First-principles data

amorphous In2O3-SnO2-Ga2O3 (molar ratio 35.7:57.1:7.1) | r²SCAN with HSE06's shift (remark: a learned potential made the glass) | refractive index at a wavelength of 633 nm: 2.088
amorphous In2O3–GeO2–HfO2 (48.1 mol% In2O3, 32.6 mol% GeO2, 19.3 mol% HfO2) | r²SCAN with HSE06's shift (remark: a learned potential made the glass) | refractive index at a wavelength of 633 nm: 2.020
amorphous ZnO–HfO2–In2O3 (66.7 mol% ZnO, 30.8 mol% HfO2, 2.6 mol% In2O3) | r²SCAN with HSE06's shift (remark: a learned potential made the glass) | refractive index at a wavelength of 633 nm: 2.007
amorphous In2O3–SnO2–ZnO–Al2O3 (25.7 mol% In2O3, 34.2 mol% SnO2, 34.2 mol% ZnO, 5.9 mol% Al2O3) | r²SCAN with HSE06's shift (remark: a learned potential made the glass) | refractive index at a wavelength of 633 nm: 2.061
amorphous ZnO–SnO2–GeO2 (52 mol% ZnO, 32 mol% SnO2, 16 mol% GeO2) | r²SCAN with HSE06's shift (remark: a learned potential made the glass) | refractive index at a wavelength of 633 nm: 2.006
amorphous Si43N42H15 at 2.571 g/cm³ | r²SCAN with HSE06's shift (remark: a learned potential made the glass; this method failed a lab check: refractive index) | refractive index at a wavelength of 633 nm: 2.224
amorphous ZnO–GeO2 (74 mol% ZnO, 26 mol% GeO2) | r²SCAN with HSE06's shift (remark: a learned potential made the glass) | refractive index at a wavelength of 633 nm: 1.930
amorphous B25C48H27 (2.213 g/cc) | r²SCAN with HSE06's shift (remark: a learned potential made the glass; this method failed a lab check: refractive index) | refractive index at a wavelength of 633 nm: 2.816
amorphous ZnO-Ga2O3-In2O3 (molar ratio 54:26.3:19.7) | r²SCAN with HSE06's shift (remark: a learned potential made the glass) | refractive index at a wavelength of 633 nm: 2.014
amorphous C44H10Si46 (2.535 g/cc) | r²SCAN with HSE06's shift (remark: a learned potential made the glass; this method failed a lab check: refractive index) | refractive index at a wavelength of 633 nm: 2.668
amorphous In2O3–ZnO–SiO2–SnO2 (30.7 mol% In2O3, 41.8 mol% ZnO, 17 mol% SiO2, 10.5 mol% SnO2) | r²SCAN with HSE06's shift (remark: a learned potential made the glass) | refractive index at a wavelength of 633 nm: 2.010
amorphous H28Si72 (2.260 g/cc) | r²SCAN with HSE06's shift (remark: a learned potential made the glass; this method failed a lab check: refractive index) | refractive index at a wavelength of 633 nm: 3.943
amorphous In49Sn40Ga11 oxide | r²SCAN with HSE06's shift (remark: a learned potential made the glass) | refractive index at a wavelength of 633 nm: 2.098
amorphous ZnO–In2O3–WO3 (61 mol% ZnO, 22 mol% In2O3, 17.1 mol% WO3) | r²SCAN with HSE06's shift (remark: a learned potential made the glass) | refractive index at a wavelength of 633 nm: 2.065
amorphous Si82N18 at 2.454 g/cm³ | r²SCAN with HSE06's shift (remark: a learned potential made the glass; this method failed a lab check: refractive index) | refractive index at a wavelength of 633 nm: 3.593
amorphous N39B38Si23 (2.682 g/cc) | r²SCAN with HSE06's shift (remark: a learned potential made the glass; this method failed a lab check: refractive index) | refractive index at a wavelength of 633 nm: 3.165